First-principles data

| Crystal | Space group | System | Theory | Remark | Result |
|---|---|---|---|---|---|
| zinc-blende gallium monoarsenide | - | Mn dopant on a Ga site, charge 0, spin 2, about C3v symmetry, nucleus: Mn with 4 As at 2.50 to 2.52 Å, part of the defect and with the most spin | PBEsol on HSE06 geometries | not checked against measurements | C_Q(⁵⁵Mn) 24.4 MHz |
| near-interface O interstitial in the m-ZrO₂(001)/a-SiO₂ stack | - | 4.1 Å into the amorphous SiO2 from interface 1, bonded to 2 Si at charge 0, bonded to 2 Si at charge -2 | HISS | one site in one model; shallow levels aren't counted; includes a wider rearrangement of the stack; the defect moves or rebonds away from this site; its depth differs with its charge | stable charge state with the Fermi level at the VBM of monoclinic ZrO₂ 0.00 e; lowest-energy charge state with E_F at the CBM of monoclinic ZrO₂ -2 e |
| amorphous multicomponent oxide with In, Ga and Zn cations in a mole ratio of 4:1:1 | - | Zn atom (bonded to 4 O; 3.76 Å from the defect) at an O vacancy holding one H (charge +1; as H on metal; the missing O was bonded to 3 In; nearest metals In at 2.1 Å, In at 2.2 Å, In at 2.2 Å, In at 3.0 Å and In at 3.5 Å) | HSE06 on r2SCAN geometries | such values missed their lab check; a learned potential made the glass | ⁶⁷Zn C_Q 22.8 MHz |
| reaction Ru(dmbd)(CO)3* → Ru(dmbd)(CO)2* + CO* on Al-terminated RuAl(100) precovered with 4.3 C2H5 per nm² | - | 1.61 nm² cell, dmbd: 2,3-dimethylbutadiene | optB88-vdW//rev-vdW-DF2 | the same calculation in rev-vdW-DF2 missed its lab check on clean surfaces' barriers; the saddle has no imaginary mode on a rigid slab; it binds differently on the clean surface | ΔΔE_TS (covered − clean, each vs. gas phase) 1.01 eV |
| surface reaction HfBr₂_ads → HfBr_ads + Br_ads on HfN(100), Hf/N termination | - | - | harmonic transition-state theory on optB88-vdW//rev-vdW-DF2 | the same calculation in rev-vdW-DF2 missed its lab check on barriers | log10 of the forward rate constant in s⁻¹ at 200 °C 1.4; log10 of the forward rate constant in s⁻¹ at 300 °C 3.4; log10 of the forward rate constant in s⁻¹ at 400 °C 4.7; log10 of the reverse reaction rate per site in s⁻¹ at unit coverages and 300 °C 9.9 |
| Ge(100)-2×1 with both atoms of every dimer capped by a single H | - | reaction Ge-H* + ZrCp(NMe2)3 → Ge-NMe2* + ZrH(C5H5)(NMe2)2 (ligand's swap with surface hydrogen), 1.28 nm² cell | RPBE//r2SCAN+rVV10 | not checked against measurements; a lower path may exist | surface reaction barrier from the adsorbed reactant, E_act 1.84 eV; E_TS relative to separated reactants 2.40 eV; reverse barrier height with respect to the products in their adsorbed state 0.14 eV; overall energy barrier including desorption (largest rise from any state to a later one) 2.40 eV |
| a Si vacancy near the interface of SiO2 on relaxed Si0.25Ge0.75(001) | - | 0.2 Å into the amorphous SiO2 from interface 1, at a site bonded to 2 O + 2 Si | HISS | one site in one model; shallow levels aren't counted; the defect moves or rebonds away from this site; includes a wider rearrangement of the stack | preferred charge state in the p-type limit (Fermi level at the Si₀.₂₅Ge₀.₇₅ VBM) 0.00 e; thermodynamically stable charge state at E_F = E_CBM in Si₀.₂₅Ge₀.₇₅ -2 e |
| monoclinic hafnium(IV) oxide | P2₁/c, No. 14 | Y–N defect pair (Y_Hf–N_O), charge -1, spin 1/2, on the O site with 4 Hf at a mean 2.20 Å, about C1 symmetry, nucleus: Hf with 6 O at 2.06 to 2.24 Å and 1 N at 2.22 Å, 2.22 Å from the atom with the most spin | HSE06 | this charge is never the stable one; the isotropic part lacks core polarization | ¹⁷⁷Hf HFC principal value A_ii (lowest in magnitude) -17.2 MHz; hafnium-177 hyperfine interaction tensor eigenvalue with the middle absolute value -18.0 MHz; ¹⁷⁷Hf HFC principal value A_ii (greatest in magnitude) -20.4 MHz |
| dissociation of adsorbed Si₃H₈ into adsorbed SiH₃SiHSiH₃ and H on the Br-covered, Si-terminated Mo₃Si(110) surface (7.4 Br nm⁻²) | - | 1.35 nm² cell | r2SCAN+rVV10//rev-vdW-DF2 | the same calculation in rev-vdW-DF2 missed its lab check on clean surfaces' barriers; the saddle has no imaginary mode on a rigid slab | energy of the activated complex relative to the reactant in the gas phase 0.66 eV |
| W₅Si₃ (pentatungsten trisilicide) | I4/mcm, No. 140 | vacancy–N defect pair (Va_W–Nᵢ), vacancy on the 16k W site, in a hole beside the vacant site | r2SCAN + defect scattering theory | not checked against measurements; spin-orbit coupling would change it | direction-averaged residual resistivity per atomic percent in the dilute limit 59.8 μΩ cm per at.%; dρ_0,a/dc (c → 0) 59.1 μΩ cm per at.%; specific residual resistivity along the c axis (dilute limit) 61.0 μΩ cm per at.% |
| α-cristobalite SiO₂(101) terminated by 4.9 non-geminal single silanol groups per nm² | - | reaction O-WCl4* + H2O + H2O → O-WCl3(OH)* + HCl + H2O (co-reactant's ligand exchange; following O-H* + WCl5 → O-WCl4* + HCl; the grafted W is bonded to one O and one OH of the surface), 1.63 nm² cell | r2SCAN+rVV10 | - | zero-point correction to the co-adsorption energy of both molecules before reaction 0.20 eV; ZPE contribution to the overall reaction energy, with reactants and products both at infinite separation -0.08 eV |
| amorphous oxide of In and Zn in the atomic ratio 2:1 | - | O atom (bonded to 2 In and 2 Zn at 2.02 to 2.19 Å), defect-free, quenched sample 7 | HSE06 on r2SCAN geometries | such values missed their lab check; a learned potential made the glass | ¹⁷O C_Q -2.07 MHz |
| diamond cubic elemental silicon | Fd3̄m, No. 227 | In–C defect pair (In_Si–C_Si), net spin 1 μB at charge 0 and 0 μB at charge -1 | HISS | such values missed their lab check | vertical optical emission energy, conduction band to defect, charge 0 before capture 1.06 eV; Franck-Condon photoionization energy for hole release from charge 0 0.37 eV |
| substrate-free Hf₀.₅Zr₀.₅O₂ film with a thickness of 6 cation layers, cut parallel to the (001) plane of the polar Pca21 crystal | - | polar axis c, Hf and Zr in alternate planes, 1×2 cell, with 2 × (OH⁻ added on the positive face and H⁺ added on the negative face), doped with 1 Zn for Hf and 1 O vacancy per 53 Å² cell, dopants in the outermost cation layer at the polarization's positive face | r2SCAN on r2SCAN+rVV10 geometries | not checked against measurements; the doped film is only metastable; sensitive to the arrangement of H | vacuum-level offset of the doped film minus that of the undoped film (positively polarized surface relative to negatively polarized surface) 0.05 eV |
| crystalline InGaZnO₄ (R3m) at a substitutional As doping level of 1.4×10²¹/cm³ (In-site fraction 11.1%) | - | crystal with Ga and Zn in separate layers, periodic array of neutral dopants, at the undoped r2SCAN lattice, site symmetry m, no spin-orbit coupling | HSE06 on r2SCAN geometries | not checked against measurements; another form is close in energy, and other methods may prefer it; one dopant per cell can't show mixed charge states | no. of free carriers per dopant (host conduction or valence band) 0.00 |
| Al₃Zr (zirconium trialuminide) | I4/mmm, No. 139 | vacancy–O defect pair (Va_Zr–Oᵢ), D023 structure | RPBE + defect scattering theory | not checked against measurements | direction-averaged residual resistivity per atomic percent in the dilute limit 64.1 μΩ cm per at.% |